cubic BN (space group F4̄3m, no. 216), N vacancy neighboring a substitutional C impurity at the N site, charge state +2 | r2SCAN | QTAIM charge of a single B atom 3.0 Å away from the defect centre 2.19 e | mean QTAIM charge q(N) of 4 atoms 3.3 Å from the centre of the defect -2.19 e | QTAIM charge of a single N atom 3.8 Å away from the defect centre -2.19 e
OsAl (space group Pm-3m), B trapped at a vacancy of Al, B next to 8 Os and 6 Al | r2SCAN | Bader charge on B -0.04 e | B Bader volume 7.9 Å3
one additional B atom incorporated in an amorphous Ta₂N matrix, in one cell, at the most stable site, with nearby atoms Ta 2.24, Ta 2.25, Ta 2.27, Ta 2.42, Ta 2.43, Ta 2.51, Ta 2.78 Å away | r2SCAN (remark: a learned potential made the glass) | B Bader charge -1.59 e | est. partial vol. of B 5.4 Å3 | displacement of the most displaced host atom (Ta) 0.20 angstrom
cubic InAs (space group F4̄3m, no. 216), boron on an indium site at a coherent twin boundary (CTB) on (111), ortho-twin, in the 0 charge state | r2SCAN | Q_Bader(B), site nearest the fault plane 0.24 e | shortest interatomic distance from B at the site adjacent to the fault plane (closest site) 2.188 angstrom | Bader charge on B in the bulk-like region far from the fault 0.24 e | distance between B and its closest neighboring atom, far from the fault 2.184 angstrom | ΔV_rel at a site remote from the fault plane -38.2 Å3